crystal; symmetry; system; theory; remark; Cl 2p BE shift referenced to the chlorine-on-carbon defect with charge +3 [eV]
4H-SiC; P63mc; B on C's site next to Cl on C's site, 4H polytype, charge 0, on the C site with 4 Si at 1.88 to 1.90 Å and the C site with 4 Si at 1.89 Å, atom: Cl with 4 Si at 2.22 to 2.60 Å, part of the defect; PBEsol ΔSCF on r²SCAN geometries; such values missed their lab check, which had only other elements; -1.62